First-principles data

We ran HSE06 on r²SCAN geometries on an O atom (bonded to 1 In, 1 Ga and 1 Zn at 1.84 to 2.15 Å) in amorphous InGaZnO4 (defect-free, quenched sample 1) (remark: such values missed their lab check; a learned potential made the glass) and found that its ¹⁷O C_Q is 5.08 MHz.